{"compound": "CdAl₄P₄S", "space_group": "R3m", "method": "HSE06", "density [g/cm³]": 2.941, "mean distance to the nearest neighbour [Å]": 2.367, "lattice constant a [Å]": 3.899, "lattice constant c [Å]": 48.41, "mean distance from the S site to its 4 nearest neighbours [Å]": 2.476}